Computed values

compound, case, functional, remark, result
an O vacancy near the interface of amorphous Al2O3 on monolayer WSe2, 1.7 Å into the amorphous Al2O3 from interface 1, r²SCAN+rVV10, one site in one model; one charge is only metastable; a lower structure may be missing; the same calculation in HSE06 missed its lab check, "Fermi level at the +2/0 charge-state crossover, relative to the monolayer WSe2 VBM -0.05 eV"
a Se vacancy near the interface of h-BN on monolayer WSe2, 1.6 Å into the monolayer WSe2 from interface 1, TASK, one site in one model; one charge is only metastable; includes a wider rearrangement of the stack; the same calculation in HSE06 missed its lab check, "Fermi level at the -1/-2 charge-state crossover, relative to the monolayer WSe2 VBM 1.96 eV"